compound; space group; case; method; remark; result
GaTi8C4; I4/m, #87; neutral O_i center, 26-atom supercell; HLE17; -; N(E) within ~0.4 eV of EF 0.662 states/eV per atom
Pt10Na3Si5; R32, #155; Au_Pt center (site 1 of 3), substitution level 1/20; DFT-PBEsol; -; N(E) within ~0.4 eV of EF 0.310 states/eV per atom
Al2LaSi2; P-3m1, #164; neutral N_i center, 45-atom supercell; DFT-HSE06; -; N(E) within ~0.4 eV of EF 0.268 states/eV per atom
RhLaSiN; P4/nmm, #129; neutral V_La center, 32-atom supercell; DFT-HSE06; -; N(E) within ~0.4 eV of EF 0.265 states/eV per atom
NbGe2; P3212; Mn substituting for Nb, 1 in 9; DFT-r2SCAN; -; "N(E) within ~0.4 eV of EF 0.343 states/eV per atom; spin polarization ratio near the Fermi energy 5.98 %; highest spin moment of any atom 3.628 Bohr magnetons"
Ga2Au2Y; I4/mmm, #139; Zn_Ga center, substitution level 1/10; WC; -; N(E) within ~0.4 eV of EF 0.464 states/eV per atom
ScPdNiGa; F-43m; neutral Ni-on-Pd antisite, 32-atom cell; DFT-r2SCAN; -; N(E) within ~0.4 eV of EF 0.580 states/eV per atom
RhPt6Au; P4/mmm; Hg substituting for Au, 1 in 4; DFT-PBEsol; -; N(E) within ~0.4 eV of EF 1.419 states/eV per atom
rock salt scandium monosulfide; -; Se_S center, 3.7% Se-doped; DFT-r2SCAN; -; N(E) within ~0.4 eV of EF 0.526 states/eV per atom
Zn11NiMg; P-1, #2; -; DFT-PBEsol; -; N(E) within ~0.4 eV of EF 0.316 states/eV per atom
A15 niobium-germanium; -; Ti_Ge center, substitution level 1/8; DFT-PBEsol; -; N(E) within ~0.4 eV of EF 1.012 states/eV per atom
Pd5Pt; C2/m, #12; neutral N_i center, 36-atom supercell; DFT-PBEsol; -; N(E) within ~0.4 eV of EF 1.470 states/eV per atom
Sn2GeSi; Pm; neutral Sn interstitial, 24-atom cell; optPBE-vdW; -; N(E) within ~0.4 eV of EF 0.195 states/eV per atom
Hf7CrZn4N4; Cm; -; DFT-r2SCAN; -; "N(E) within ~0.4 eV of EF 0.385 states/eV per atom; spin polarization ratio near the Fermi energy 4.51 %; highest spin moment of any atom 2.261 Bohr magnetons; enthalpy of mixing ΔH_mix from the P63/mmc end members Cr2ZnN and Hf2ZnN -6.667 meV per atom"
ZnMg4Sr; Pmma, #51; neutral V_Mg center (next to 8 Mg, 2 Sr and 2 Zn), 24-atom supercell; DFT-PBEsol; -; N(E) within ~0.4 eV of EF 0.515 states/eV per atom
InSn3; I4/mmm; Ag substituting for In, 1 in 9; DFT-PBEsol; -; N(E) within ~0.4 eV of EF 0.512 states/eV per atom
ScRu4Sn6; I-42m; -; DFT-HSE06; -; N(E) within ~0.4 eV of EF 0.476 states/eV per atom
diplatinum silicide; P31m, #157; -; DFT (LDA); -; N(E) within ~0.4 eV of EF 0.191 states/eV per atom
Mo3TiSe6Te2; Imm2, #44; Br_Se center (next to 3 Mo), substitution level 1/12; HSE06+D3(BJ); -; N(E) within ~0.4 eV of EF 0.124 states/eV per atom
Cu5Ru; C2/m, #12; neutral V_Cu center (next to 12 Cu), 30-atom supercell; DFT-HSE06; -; N(E) within ~0.4 eV of EF 0.311 states/eV per atom
Ta2MoGe2Si4; C2; neutral Si vacancy (next to 3 Mo, 5 Si and 2 Ta), 27-atom cell; r²SCAN-L; -; N(E) within ~0.4 eV of EF 0.340 states/eV per atom
triiron tetraselenide; R-3, #148; P_Se center (4-fold site), substitution level 1/16; N12; doubtful: the average over energy may be far from the value at the Fermi level itself, and can even change the other way; "N(E) within ~0.4 eV of EF 0.738 states/eV per atom; spin polarization ratio near the Fermi energy 1.58 %"
D022 tantalum trialuminide; -; Au_Al center (site 1 of 2), substitution level 1/27; DFT-r2SCAN; -; N(E) within ~0.4 eV of EF 0.230 states/eV per atom
WNbTa2Si8; P2/m, #10; neutral Nb_Ta center (site 2 of 2), 24-atom supercell; DFT-HSE06; -; N(E) within ~0.4 eV of EF 0.215 states/eV per atom